slab of hexagonal wurtzite Al0.75Sc0.25N(0001) in contact on both sides with the B-terminated surface of short-circuited ZrB2(0001) electrodes, 8 cation planes thick, ordered alloy with zigzag chains of the rarer cation, AlB2-type ZrB2 strained to fit the film, abrupt single-domain model, at the interface that the polarization points toward; r2SCAN+rVV10 (remark: not checked against measurements); areal density of contacts from the film's Al to the electrode's B 8.4 per nm²; shortest length of contacts from the film's Al to the electrode's B 2.26 Å; mean length of contacts from the film's Al to the electrode's B 2.27 Å; areal density of contacts from the film's Sc to the electrode's B 11.1 per nm²; shortest length of contacts from the film's Sc to the electrode's B 2.38 Å; mean length of contacts from the film's Sc to the electrode's B 2.81 Å
slab of hexagonal wurtzite Al0.67Sc0.33N(0001) in contact on both sides with the B-terminated surface of short-circuited TiB2(0001) electrodes, 8 cation planes thick, ordered alloy with zigzag chains of the rarer cation, AlB2-type TiB2 strained to fit the film, abrupt single-domain model, at the interface that the polarization points toward; r2SCAN+rVV10 (remark: not checked against measurements; the electrode is strained by up to 6.8%; an electrode reconstructed); areal density of contacts from the film's Al to the electrode's B 7.2 per nm²; shortest length of contacts from the film's Al to the electrode's B 2.30 Å; mean length of contacts from the film's Al to the electrode's B 2.30 Å; areal density of contacts from the film's Sc to the electrode's B 21.7 per nm²; shortest length of contacts from the film's Sc to the electrode's B 2.63 Å; mean length of contacts from the film's Sc to the electrode's B 2.64 Å